{"formula": "MnFeAu8Zn6", "sg": "#139", "xc": "r2SCAN-L", "remark": "doubtful: it includes the strain energy of another functional's geometry", "heat of formation [eV per atom]": -0.1}